First-principles data

When the etch step (*O)2SiF2 + HF(g) → (*O)SiF3 + *OH (HF breaking the Si-O back bond; once the site has reacted with 1 HF) on amorphous SiO2 surface with 1.4 free OH/nm² (central Si with r(Si–F) = 1.58, 1.58 Å and r(Si–O) = 1.59, 1.61 Å before reaction, scissile bond 1.59 Å, A_cell = 1.45 nm²) is calculated with HSE06-D3(BJ)//r2SCAN+rVV10 (remark: r2SCAN+rVV10 missed its lab check on barriers; one patch of a glass that a learned potential made; one site of one small amorphous model; the surface is metastable, as it has a lower form), the activation energy Ea with respect to the adsorbed reactant state is 1.05 eV, the ΔETS vs. isolated reactants is 0.61 eV and the Ea,overall (largest value of later-state energy minus earlier-state energy) is 1.05 eV.